Task: estimate the transition-state theory on HSE06-D3(BJ)//r2SCAN+rVV10 result for the reaction C5H7O2* + H2 → Hacac + H* at a full inhibitor layer of acetylacetone (enol) (bound by Hacac + OH* → C5H7O2* + H2O; 3.6 per nm²) on a-Al2O3 (7.2 OH/nm²) (in-plane cell area 1.11 nm², pressure of the gas 10 Pa) (remark: r2SCAN+rVV10 missed its lab check on layers' densities and losses; one patch of a glass that a learned potential made; the slab has a lower form).
Answer: Arrhenius activation energy of the reaction from the adsorbed state at 250 °C 1.78 eV, log10 of the forward rate constant from the adsorbed state (s⁻¹) at 250 °C -6.0, log10(k_rev/s⁻¹) at 250 °C 12.7 and log10 of the reactive sticking coefficient at 250 °C -19.1

Q: What does r²SCAN give for a free-standing 0.98 nm diameter [110] nanowire of RuAl (space group Pm-3m) (24 atoms per repeat, as Al12Ru12, 300 K, current along the wire) (remark: not checked against measurements; magnetic here, unlike the bulk, perhaps spuriously)?
A: The ballistic conductance at E − E_F = -0.2 eV is 4.95 G₀, the ballistic conductance at E − E_F = -0.1 eV is 6.57 G₀, the ballistic conductance at E − E_F = +0.1 eV is 7.09 G₀ and the ballistic conductance at E − E_F = +0.2 eV is 8.13 G₀.

Task: estimate the r2SCAN-D4/SMD//B3LYP-D4 result for the reaction NH3 + SiH(SiH3)3 → SiH(NH2)(SiH3)2 + SiH4 in aqueous solution (1 M undissociated species in pure water, implicit solvent only) (remark: checked against only a few measurements).
Answer: ΔG of reaction (25 °C) -13.9 kJ mol⁻¹

Q: What does r2SCAN+rVV10 give for the reaction Si-N + HCl → Si-Cl + H-N of one molecule with one Si-N bond in amorphous SiOCN (hydrogen content 11 at.%, cell composition Si40O40N18C10H14) (at one 1.74 Å bond picked as typical, with the attacked Si bonded to 3 O and 1 N, and the leaving N to 1 H and 2 Si at angles of 107° and 139° to the bond, at the transition state) (remark: the glass is a bond-switching model; the attacked bond doesn't fully break)?
A: The partial-Hessian imaginary frequency (remaining host atoms fixed) is 829 cm^-1, the Si(attacked)–N(leaving) distance is 1.84 Å, the distance of the molecule's chlorine atom from the attacked silicon atom is 2.78 Å, the distance between the Cl of the molecule and the transferred H is 1.53 Å and the r(leaving N···transferred H) is 1.39 Å.